At the r2SCAN+rVV10 level, the (0001) surface of Cs2Ti3Bi4Se in R-3m shows a surface energy σ of 0.16 J/m2. According to r²SCAN, Ni₈VZr₇As₈ in Pm has a highest magnetic moment on any atom of 1.99 μB, a spontaneous magnetization of 0.00 T, an absolute spin polarisation at the Fermi level of 0.00 % and a min(E_non-FM) − EFM of -30 meV per magnetic atom.